Ca2O6SbY [Fm-3m] / SCAN+rVV10 / reciprocal of the direction-averaged inverse hole effective mass 1.334 m_0 / median optical transition energy E_med 9.238 eV
CuPt-ordered GaP0.5As0.5 [R3m] / DFT-r2SCAN / reciprocal of the direction-averaged inverse hole effective mass 0.175 m_0
I3TlZn [C2/m] / DFT (LDA) / reciprocal of the direction-averaged inverse hole effective mass 0.570 m_0 / median optical transition energy E_med 4.963 eV
arsenic trisulfide [P21/m] / PBEsol+D3(BJ) / reciprocal of the direction-averaged inverse hole effective mass 0.424 m_0
ordered Sb2S0.5Se0.5Te2, 2D slab / DFT-PBEsol / reciprocal of the direction-averaged inverse hole effective mass 0.314 m_0
silicon diselenide [I-42d], at 6 GPa / DFT-r2SCAN / reciprocal of the direction-averaged inverse hole effective mass 0.418 m_0
BiInS3Sb2Te3 [Cm], ordering with Cm symmetry, 100% of pairs unlike / DFT (LDA) / reciprocal of the direction-averaged inverse hole effective mass 0.305 m_0
GaNbO6Pb2 [Fm-3m] / MS2 / reciprocal of the direction-averaged inverse hole effective mass 0.456 m_0
krypton [Fm-3m], at 2 GPa / mBEEF (remark: doubtful) / reciprocal of the direction-averaged inverse hole effective mass 1.617 m_0
BaO8Sb2Si [C2/m] / DFT-PBEsol (remark: doubtful) / reciprocal of the direction-averaged inverse hole effective mass 2.069 m_0
Ba2H3N3Sr4 [C2/m], biaxial ε∥ = +1.5%, (010) plane / HSE03 (remark: doubtful) / reciprocal of the direction-averaged inverse hole effective mass 1.880 m_0
LaInHgS3 [Cmcm], +1% uniaxial strain along [100] / DFT-r2SCAN / reciprocal of the direction-averaged inverse hole effective mass 0.495 m_0 / E_strain 0.240 meV atom⁻¹ / axial stress under uniaxial loading (tensile positive) 0.301 GPa
CaIrO3-type alumina [Cmcm] / DFT-r2SCAN / reciprocal of the direction-averaged inverse hole effective mass 1.040 m_0
Pb2GeO4 [I4/mmm], at 16 GPa / vdW-DF-cx / reciprocal of the direction-averaged inverse hole effective mass 0.525 m_0
C3H12GaN [R3m] / rVV10 (remark: doubtful) / reciprocal of the direction-averaged inverse hole effective mass 1.851 m_0
magnesium metagermanate [P21/m], under uniaxial strain of -1.5% in the [010] direction / DFT-r2SCAN / reciprocal of the direction-averaged inverse hole effective mass 3.142 m_0